Calculated properties

SrMg2F6 [P-31m] | r2SCAN | computed electronic band gap: 7.98 eV
double perovskite Ba2MgUO6, H_i (q = 0), simulation box of 40 atoms | PBEsol | maximum atomic displacement in the host lattice: 0.488 Å
Au | HSEsol | mean density of states in a window of roughly ±0.4 eV centred on EF: 0.234 states/eV per atom
Cu5Al [P-62m], (10-10) surface, 3.8 Å film | HSE06 (remark: doubtful: it includes the strain energy of another functional's geometry) | surface energy σ: 1.52 J/m²